N$_2$ScY, thin film exposing the (100) face, about 8 Å thick ({110} on the underlying cubic axes), with In for the outermost Y by GGA-PBEsol → electronic density of states near the Fermi level (within about 0.2 eV) 0.208 states/eV per atom
BaCuO$_3$Sr(010) slab (#44), 6.0 Å film by GGA-PBE (remark: doubtful: it includes the strain energy of another functional's geometry) → E$_{surf}$ 0.93 J/m^2